## BaIrAl (Pnma)
r2SCAN meta-GGA results
Drude plasma energy ħΩ_p: 3.15 eV
Fermi velocity vF (rms): 4.62 ×10⁵ m/s
product of resistivity and mean free path: 25.1 ×10⁻¹⁶ Ω m²
minimum unscreened plasma frequency: 2.70 eV
ħω_p (max): 3.55 eV
resistivity scaling figure of merit ρλ for the best axis: 20.3 ×10⁻¹⁶ Ω m²

## ErNi2Ge2 (#139)
r2SCAN meta-GGA results
Drude plasma energy ħΩ_p: 5.01 eV
Fermi velocity vF (rms): 5.02 ×10⁵ m/s
product of resistivity and mean free path: 10.9 ×10⁻¹⁶ Ω m²
minimum unscreened plasma frequency: 4.49 eV
ħω_p (max): 5.90 eV
resistivity scaling figure of merit ρλ for the best axis: 8.83 ×10⁻¹⁶ Ω m²

## NbMnGa2 (#123)
r2SCAN meta-GGA results
Drude plasma energy ħΩ_p: 3.67 eV
Fermi velocity vF (rms): 5.23 ×10⁵ m/s
product of resistivity and mean free path: 20.3 ×10⁻¹⁶ Ω m²
minimum unscreened plasma frequency: 3.40 eV
ħω_p (max): 4.16 eV
resistivity scaling figure of merit ρλ for the best axis: 15.6 ×10⁻¹⁶ Ω m²

## LaGa3 (#12)
r2SCAN meta-GGA results
Drude plasma energy ħΩ_p: 2.65 eV
Fermi velocity vF (rms): 5.50 ×10⁵ m/s
product of resistivity and mean free path: 42.3 ×10⁻¹⁶ Ω m²
minimum unscreened plasma frequency: 1.99 eV
ħω_p (max): 3.02 eV
resistivity scaling figure of merit ρλ for the best axis: 34.5 ×10⁻¹⁶ Ω m²

## L12 Pd3Au
r2SCAN meta-GGA results
Drude plasma energy ħΩ_p: 6.16 eV
Fermi velocity vF (rms): 4.82 ×10⁵ m/s
product of resistivity and mean free path: 7.98 ×10⁻¹⁶ Ω m²
transport spin polarization Pt: 4 %

## Mg2PdAu5 (#55)
r2SCAN meta-GGA results
Drude plasma energy ħΩ_p: 5.65 eV
Fermi velocity vF (rms): 7.96 ×10⁵ m/s
product of resistivity and mean free path: 13.1 ×10⁻¹⁶ Ω m²
minimum unscreened plasma frequency: 5.27 eV
ħω_p (max): 6.24 eV
resistivity scaling figure of merit ρλ for the best axis: 11.2 ×10⁻¹⁶ Ω m²

## ZrMnNi (#74)
r2SCAN meta-GGA results
Drude plasma energy ħΩ_p: 3.38 eV
Fermi velocity vF (rms): 2.98 ×10⁵ m/s
product of resistivity and mean free path: 14.6 ×10⁻¹⁶ Ω m²
minimum unscreened plasma frequency: 3.22 eV
ħω_p (max): 3.58 eV
resistivity scaling figure of merit ρλ for the best axis: 13.0 ×10⁻¹⁶ Ω m²

## HgSnBi2 (#166)
r²SCAN+rVV10 results
Drude plasma energy ħΩ_p: 8.29 eV
Fermi velocity vF (rms): 12.3 ×10⁵ m/s
product of resistivity and mean free path: 9.23 ×10⁻¹⁶ Ω m²
minimum unscreened plasma frequency: 8.07 eV
ħω_p (max): 8.72 eV
resistivity scaling figure of merit ρλ for the best axis: 8.55 ×10⁻¹⁶ Ω m²

## Fe2Rh3Pt2 (Cmmm)
r2SCAN meta-GGA results
Drude plasma energy ħΩ_p: 5.54 eV
Fermi velocity vF (rms): 4.21 ×10⁵ m/s
product of resistivity and mean free path: 7.71 ×10⁻¹⁶ Ω m²
minimum unscreened plasma frequency: 2.38 eV
ħω_p (max): 6.67 eV
resistivity scaling figure of merit ρλ for the best axis: 5.57 ×10⁻¹⁶ Ω m²

## Ni5Pt2Sb (Fmmm)
r2SCAN meta-GGA results
Drude plasma energy ħΩ_p: 4.17 eV
Fermi velocity vF (rms): 2.67 ×10⁵ m/s
product of resistivity and mean free path: 10.4 ×10⁻¹⁶ Ω m²
minimum unscreened plasma frequency: 4.03 eV
ħω_p (max): 4.41 eV
resistivity scaling figure of merit ρλ for the best axis: 10.1 ×10⁻¹⁶ Ω m²

## BaAg2ZnAl (#44)
r2SCAN meta-GGA results
Drude plasma energy ħΩ_p: 4.78 eV
Fermi velocity vF (rms): 6.59 ×10⁵ m/s
product of resistivity and mean free path: 15.3 ×10⁻¹⁶ Ω m²
minimum unscreened plasma frequency: 3.48 eV
ħω_p (max): 5.57 eV
resistivity scaling figure of merit ρλ for the best axis: 11.6 ×10⁻¹⁶ Ω m²

## Y2Cu6Zn (P-3m1)
r2SCAN meta-GGA results
Drude plasma energy ħΩ_p: 4.73 eV
Fermi velocity vF (rms): 5.34 ×10⁵ m/s
product of resistivity and mean free path: 12.9 ×10⁻¹⁶ Ω m²
minimum unscreened plasma frequency: 4.54 eV
ħω_p (max): 4.81 eV
resistivity scaling figure of merit ρλ for the best axis: 12.8 ×10⁻¹⁶ Ω m²

## La2NiZnC (#123)
r2SCAN meta-GGA results
Drude plasma energy ħΩ_p: 4.29 eV
Fermi velocity vF (rms): 4.48 ×10⁵ m/s
product of resistivity and mean free path: 12.6 ×10⁻¹⁶ Ω m²
minimum unscreened plasma frequency: 3.77 eV
ħω_p (max): 5.19 eV
resistivity scaling figure of merit ρλ for the best axis: 8.25 ×10⁻¹⁶ Ω m²

## TiTa2 (P42/mnm)
r2SCAN meta-GGA results
Drude plasma energy ħΩ_p: 1.94 eV
Fermi velocity vF (rms): 1.56 ×10⁵ m/s
product of resistivity and mean free path: 22.7 ×10⁻¹⁶ Ω m²
minimum unscreened plasma frequency: 1.73 eV
ħω_p (max): 2.29 eV
resistivity scaling figure of merit ρλ for the best axis: 17.7 ×10⁻¹⁶ Ω m²

## SrMg2In2 (#129)
r2SCAN meta-GGA results
Drude plasma energy ħΩ_p: 4.84 eV
Fermi velocity vF (rms): 7.27 ×10⁵ m/s
product of resistivity and mean free path: 15.9 ×10⁻¹⁶ Ω m²
minimum unscreened plasma frequency: 3.47 eV
ħω_p (max): 5.40 eV
resistivity scaling figure of merit ρλ for the best axis: 13.0 ×10⁻¹⁶ Ω m²

## Y3Fe2 (P4/mbm)
r2SCAN meta-GGA results
Drude plasma energy ħΩ_p: 1.98 eV
Fermi velocity vF (rms): 1.83 ×10⁵ m/s
product of resistivity and mean free path: 27.1 ×10⁻¹⁶ Ω m²
minimum unscreened plasma frequency: 1.92 eV
ħω_p (max): 2.00 eV
resistivity scaling figure of merit ρλ for the best axis: 26.6 ×10⁻¹⁶ Ω m²

## NaCl-type gadolinium antimonide
r²SCAN+rVV10 results
Drude plasma energy ħΩ_p: 1.92 eV
Fermi velocity vF (rms): 6.05 ×10⁵ m/s
product of resistivity and mean free path: 82.1 ×10⁻¹⁶ Ω m²

## TiNbCo (#63)
r2SCAN meta-GGA results
Drude plasma energy ħΩ_p: 3.97 eV
Fermi velocity vF (rms): 4.49 ×10⁵ m/s
product of resistivity and mean free path: 15.2 ×10⁻¹⁶ Ω m²
minimum unscreened plasma frequency: 3.18 eV
ħω_p (max): 4.51 eV
resistivity scaling figure of merit ρλ for the best axis: 12.1 ×10⁻¹⁶ Ω m²

## Sc2ZrNiIr2Al3 (#38)
r2SCAN meta-GGA results
Drude plasma energy ħΩ_p: 4.03 eV
Fermi velocity vF (rms): 3.78 ×10⁵ m/s
product of resistivity and mean free path: 13.4 ×10⁻¹⁶ Ω m²
minimum unscreened plasma frequency: 2.47 eV
ħω_p (max): 5.86 eV
resistivity scaling figure of merit ρλ for the best axis: 7.18 ×10⁻¹⁶ Ω m²

## HfCo4Rh (F-43m)
r2SCAN meta-GGA results
Drude plasma energy ħΩ_p: 3.34 eV
Fermi velocity vF (rms): 2.86 ×10⁵ m/s
product of resistivity and mean free path: 16.5 ×10⁻¹⁶ Ω m²
transport spin polarization Pt: 62 %

## CaRh2GaGe (#107)
r2SCAN meta-GGA results
Drude plasma energy ħΩ_p: 4.49 eV
Fermi velocity vF (rms): 6.03 ×10⁵ m/s
product of resistivity and mean free path: 15.1 ×10⁻¹⁶ Ω m²
minimum unscreened plasma frequency: 4.03 eV
ħω_p (max): 5.29 eV
resistivity scaling figure of merit ρλ for the best axis: 11.8 ×10⁻¹⁶ Ω m²

## Ca2Pd3AuIn2 (P3m1)
r2SCAN meta-GGA results
Drude plasma energy ħΩ_p: 5.53 eV
Fermi velocity vF (rms): 7.35 ×10⁵ m/s
product of resistivity and mean free path: 12.8 ×10⁻¹⁶ Ω m²
minimum unscreened plasma frequency: 4.26 eV
ħω_p (max): 6.07 eV
resistivity scaling figure of merit ρλ for the best axis: 10.8 ×10⁻¹⁶ Ω m²

## Mg5Au6Al (#71)
r2SCAN meta-GGA results
Drude plasma energy ħΩ_p: 7.57 eV
Fermi velocity vF (rms): 12.1 ×10⁵ m/s
product of resistivity and mean free path: 10.7 ×10⁻¹⁶ Ω m²
minimum unscreened plasma frequency: 7.07 eV
ħω_p (max): 7.98 eV
resistivity scaling figure of merit ρλ for the best axis: 9.84 ×10⁻¹⁶ Ω m²

## BaIn2Sn4 (#65)
r2SCAN meta-GGA results
Drude plasma energy ħΩ_p: 5.17 eV
Fermi velocity vF (rms): 8.86 ×10⁵ m/s
product of resistivity and mean free path: 17.3 ×10⁻¹⁶ Ω m²
minimum unscreened plasma frequency: 3.18 eV
ħω_p (max): 6.03 eV
resistivity scaling figure of merit ρλ for the best axis: 13.3 ×10⁻¹⁶ Ω m²

## Zr4Au2In5 (P2/m)
r2SCAN meta-GGA results
Drude plasma energy ħΩ_p: 3.24 eV
Fermi velocity vF (rms): 4.16 ×10⁵ m/s
product of resistivity and mean free path: 21.3 ×10⁻¹⁶ Ω m²
minimum unscreened plasma frequency: 2.08 eV
ħω_p (max): 4.57 eV
resistivity scaling figure of merit ρλ for the best axis: 11.3 ×10⁻¹⁶ Ω m²

## NbPt6Cu5 (Cmmm)
r2SCAN meta-GGA results
Drude plasma energy ħΩ_p: 4.65 eV
Fermi velocity vF (rms): 5.75 ×10⁵ m/s
product of resistivity and mean free path: 14.1 ×10⁻¹⁶ Ω m²
minimum unscreened plasma frequency: 4.41 eV
ħω_p (max): 4.93 eV
resistivity scaling figure of merit ρλ for the best axis: 13.0 ×10⁻¹⁶ Ω m²

## RbCuScSe3 (P21/m)
r²SCAN+rVV10 results
Drude plasma energy ħΩ_p: 1.91 eV
Fermi velocity vF (rms): 2.82 ×10⁵ m/s
product of resistivity and mean free path: 42.8 ×10⁻¹⁶ Ω m²
minimum unscreened plasma frequency: 0.23 eV
ħω_p (max): 2.71 eV
resistivity scaling figure of merit ρλ for the best axis: 22.0 ×10⁻¹⁶ Ω m²

## Pd6BAs2 (#14)
r2SCAN meta-GGA results
Drude plasma energy ħΩ_p: 3.12 eV
Fermi velocity vF (rms): 3.81 ×10⁵ m/s
product of resistivity and mean free path: 20.7 ×10⁻¹⁶ Ω m²
minimum unscreened plasma frequency: 2.84 eV
ħω_p (max): 3.39 eV
resistivity scaling figure of merit ρλ for the best axis: 17.8 ×10⁻¹⁶ Ω m²

## Ag2CrCl6 (P-1)
r²SCAN+U+rVV10 results
Drude plasma energy ħΩ_p: 0.41 eV
Fermi velocity vF (rms): 0.93 ×10⁵ m/s
product of resistivity and mean free path: 312 ×10⁻¹⁶ Ω m²
minimum unscreened plasma frequency: 0.16 eV
ħω_p (max): 0.63 eV
resistivity scaling figure of merit ρλ for the best axis: 145 ×10⁻¹⁶ Ω m²

## AgSnSeS (#99)
r²SCAN+rVV10 results
Drude plasma energy ħΩ_p: 4.96 eV
Fermi velocity vF (rms): 8.42 ×10⁵ m/s
product of resistivity and mean free path: 18.3 ×10⁻¹⁶ Ω m²
minimum unscreened plasma frequency: 1.03 eV
ħω_p (max): 6.03 eV
resistivity scaling figure of merit ρλ for the best axis: 12.4 ×10⁻¹⁶ Ω m²

## Ca2HfPt7As3 (#119)
r2SCAN meta-GGA results
Drude plasma energy ħΩ_p: 2.82 eV
Fermi velocity vF (rms): 4.39 ×10⁵ m/s
product of resistivity and mean free path: 28.9 ×10⁻¹⁶ Ω m²
minimum unscreened plasma frequency: 2.36 eV
ħω_p (max): 3.02 eV
resistivity scaling figure of merit ρλ for the best axis: 24.6 ×10⁻¹⁶ Ω m²

## K2Pa2USe6 (#12)
r²SCAN+rVV10 results
Drude plasma energy ħΩ_p: 0.46 eV
Fermi velocity vF (rms): 1.19 ×10⁵ m/s
product of resistivity and mean free path: 319 ×10⁻¹⁶ Ω m²
minimum unscreened plasma frequency: 0.38 eV
ħω_p (max): 0.55 eV
resistivity scaling figure of merit ρλ for the best axis: 225 ×10⁻¹⁶ Ω m²